compound  symmetry  case  method  vacancy-induced change in total magnetic moment [μB]
monoclinic Cu2CdSnSeS3  Cm, no. 8  neutral S vacancy (VS)  r2SCAN  0.00
PtZn2Ga  P63/mmc  neutral Zn vacancy  r2SCAN  0.00